| Crystal | Case | Functional | Remark | Result |
|---|---|---|---|---|
| amorphous SiO2 with 4.1 OH per 100 Å² of surface | reaction O-H* + MoCl5 → O-MoCl4* + HCl at a full inhibitor layer of dichlorodimethylsilane (bound by SiMe2Cl2 + H* → SiC2H6Cl* + HCl; 2.8 per nm²), 1.45 nm² periodic slab model | HSE06-D3(BJ)//r2SCAN+rVV10 | not checked against measurements; one patch of a glass that a learned potential made; the slab has a lower form | apparent activation energy relative to the separated reactants 0.66 eV; reaction barrier from the adsorbed state 1.31 eV; transition-state energy difference between the inhibited and uninhibited surfaces (inhibited − uninhibited, each at its best site) 1.17 eV; E(adsorbed products) − E(separated reactants) 0.29 eV; energy of the separated products relative to the separated reactants 0.05 eV |
| reaction CHNH* → CNH* + H* on Si-terminated ZrSi2(021) (axes c < a < b) | - | rev-vdW-DF2 | - | breaking C-H bond distance at the TS 1.57 Å; imaginary frequency of the transition state (magnitude, rigid slab) 1100 1/cm; q_Bader(ads) at the TS -1.97 e; ZPE(TS) − ZPE(reactant state) -0.17 eV |
| dissociation step *CH2C(O)CHC(C)O → *CC(O)CHCO + *CH2 on the (0001) facet of Co | - | r2SCAN+rVV10//rev-vdW-DF2 | the same calculation in rev-vdW-DF2 missed its lab check; its magnetic state may differ from rev-vdW-DF2's | barrier height from the adsorbed reactant to the transition state 1.36 eV |
| dissociation of adsorbed AlHF into adsorbed AlH and F on the Al/Rh-terminated RhAl(110) surface | - | optB88-vdW//rev-vdW-DF2 | the same calculation in rev-vdW-DF2 missed its lab check; a bond is so stretched that an adsorbate may be little more than its pieces | barrier height from the adsorbed reactant to the transition state 1.27 eV |
| ZnF2(110) | reaction Zn(C2H5)* + F* + Zn(C2H5)2(g) → Zn(C2H5)2* + ZnF(C2H5)(g) at a top Zn atom (originally bonded to 5 F), 1.65 nm² cell | r2SCAN+rVV10 | not checked against measurements; a state may be metastable | ligand-uptake reaction energy 1.84 eV |
| pair of neutral N and In atoms in vacuum | screened-to-unscreened ratio of the internuclear potential, for the lowest state found | scalar-relativistic r2SCAN | not checked against measurements | Coulomb screening function at an internuclear distance of 0.15 Å 0.341; Coulomb screening function at an internuclear distance of 0.2 Å 0.265; Coulomb screening function at an internuclear distance of 0.25 Å 0.206; Coulomb screening function at an internuclear distance of 0.3 Å 0.162; Coulomb screening function at an internuclear distance of 0.35 Å 0.130; Coulomb screening function at an internuclear distance of 0.4 Å 0.106 |
| elementary step MoOI4* + * → MoOI3* + I* on Mo(321) | - | rev-vdW-DF2 | this method missed its lab check | barrier height from the adsorbed reactant to the transition state 0.46 eV; transition-state energy referenced to the vapour-phase reactant -8.02 eV |
| a-InZnO (In:Zn = 5:1) | O atom (bonded to 3 In; 3.12 Å from the defect) at interstitial H (charge -1; as a hydroxyl; nearest metals Zn at 2.5 Å, In at 2.6 Å, In at 2.8 Å, In at 2.9 Å and In at 2.9 Å) | LAK on r2SCAN geometries | such values missed their lab check; a learned potential made the glass; it may ionize in a larger cell; metals trap two of the electrons, and in HSE06 such forms are almost never as stable as charge +1; includes a lasting rearrangement of the glass | C_Q (e²qQ/h) of ¹⁷O 4.22 MHz |
| previously adsorbate-free (10-10) face of GaN loaded with 1.0 HCl per square nanometer | in-plane supercell area: 0.99 nm2 | r2SCAN+rVV10 | from a provisional projection | mean ICOHP in the starting surface of the gallium–nitrogen back bonds that remain intact, surface Ga subsequently bonded to 1 added Cl -6.69 eV; back-bond strength as mean ICOHP after modification, intact Ga–N bonds of surface Ga bonded to 1 added Cl -5.44 eV |
| amorphous In2O3 | mean spectrum of 8 random O atoms, defect-free, quenched sample 3, 1 eV broadening, energy scale calibrated to ZnO's measured peak | r2SCAN with a full core hole | such values missed their lab check; a learned potential made the glass | onset energy of the oxygen K-edge NEXAFS spectrum at the 0.25 Mb level 531.40 eV; centre of gravity of the oxygen K-edge X-ray absorption spectrum over 528–548 eV 538.30 eV; O K-edge XAS peak position (1st of 2 peaks) 533.3 eV; energy of the 2nd of 2 peaks in the O K-edge XANES 537.9 eV |
| low-density amorphous InGaZnO4 (4.75 g/cm³) | O atom (bonded to 1 Ga and 2 Zn; 3.75 Å from the defect) at an O vacancy (charge +2; the missing O was bonded to 1 In, 1 Ga and 1 Zn; nearest metals In at 2.3 Å, Zn at 2.4 Å, Ga at 2.7 Å, Zn at 2.9 Å and Zn at 3.5 Å) | HSE06 on r2SCAN geometries | such values missed their lab check; a learned potential made the glass; includes a lasting rearrangement of the glass | C_Q (e²qQ/h) of ¹⁷O 4.86 MHz |
| gas-phase dissociative electron attachment e⁻ + HfCl2(NEt2) → HfCl2 + NEt2⁻ | - | PBE0-D3(BJ)//ωB97X-D3(BJ) | not checked against measurements | thermochemical threshold Eth(0 K) 3.50 eV |